## SrLaCuTe<sub>3</sub>(010) in P2<sub>1</sub>/m, monoclinic, film 8.7 angstroms in thickness
WC results
electron affinity: 3.19 eV

## Al2BPAs2 in P3m1, (11-20) surface, 5.6 Å film
vdW-DF results
electron affinity: 4.28 eV

## CaLaAgTe3 in P21/m, (010) surface, 10.8 Å film
PBEsol+D3(BJ) results
electron affinity: 4.01 eV

## Pb3Se2Te in P-3m1, (11-20) surface, 4.4 Å film
HSE06 results
electron affinity: 3.12 eV

## CsRbPtC<sub>2</sub>(11-20) in P3m1, trigonal, film 11.0 angstroms in thickness
PBEsol results
electron affinity: 1.13 eV

## InGaSe2 in P3m1, sheet, 1 layer
rev-vdW-DF2 results
remark: doubtful
electron affinity: 4.55 eV

## Sr<sub>4</sub>CaS<sub>5</sub>(100) in I4/mmm, tetragonal, film 8.4 angstroms in thickness
optB88-vdW results
electron affinity: 2.34 eV

## discandium trisulfide(001) in Fddd, orthorhombic, film 10.9 angstroms in thickness
r²SCAN+D3(BJ) results
electron affinity: 4.03 eV

## Ag2HgGeTe4 in I-42m, (100) surface, 15.8 Å film
HSE12s results
electron affinity: 4.87 eV

## LiSrP in P-6m2, (11-20) surface, 8.5 Å film
r²SCAN results
electron affinity: 2.20 eV

## Sr<sub>5</sub>S<sub>4</sub>Se(100) in C2/m, monoclinic, film 18.4 angstroms in thickness
r²SCAN+D3(BJ)-ATM results
electron affinity: 2.30 eV

## Cd<sub>3</sub>Zn<sub>2</sub>S<sub>3</sub>Se<sub>2</sub>(100) in Imm2, orthorhombic, film 6.0 angstroms in thickness
r²SCAN results
electron affinity: 3.87 eV

## YFBr2, neutral Y vacancy in a sheet, 36-atom cell
r²SCAN+rVV10 results
electron affinity: 6.79 eV

## GaAl<sub>4</sub>N<sub>5</sub>(001) in Immm, orthorhombic, film 14.4 angstroms in thickness
TASK results
electron affinity: 2.20 eV

## MgPSe3, Bi substituting for Se in a sheet, 1 in 24
SCAN+rVV10 results
electron affinity: 4.89 eV

## W<sub>4</sub>MoS<sub>6</sub>Te<sub>4</sub>, substitutional phosphorus impurity at the sulfur site (PS) (site 2 of 6) in a sheet, on 1 of 18 sublattice sites
HSE06 results
remark: doubtful
electron affinity: 4.68 eV

## CaO<sub>3</sub>(100) in Aea2, orthorhombic, film 11.3 angstroms in thickness
PBEsol+D3(BJ) results
electron affinity: 2.31 eV

## Pt4S3Se5 in Pm, sheet, 2 layers
LDA results
remark: doubtful
electron affinity: 4.80 eV

## YHSe2 in P21/m, sheet, 1 layer
vdW-DF2 results
electron affinity: 4.22 eV

## Ca<sub>2</sub>SnTe<sub>3</sub>(100) in Immm, orthorhombic, film 8.9 angstroms in thickness
HISS results
electron affinity: 2.87 eV

## Bi<sub>2</sub>Sb<sub>4</sub>S<sub>4</sub>Te<sub>5</sub>, substitutional tin impurity at the bismuth site (SnBi) (next to 2 S and 4 Te) in a sheet, on 1 of 4 sublattice sites
HSE06 results
remark: doubtful
electron affinity: 5.10 eV

## Mg2ZnO3 in P4/nmm, (100) surface, 9.0 Å film
PBEsol results
electron affinity: 3.52 eV

## HgSbP(11-20) in P3m1, trigonal, film 7.7 angstroms in thickness
PBEsol+D3 results
electron affinity: 4.11 eV

## Pb<sub>2</sub>SnSeTe<sub>2</sub>(11-20) in P3m1, trigonal, film 6.7 angstroms in thickness
SCAN results
electron affinity: 4.03 eV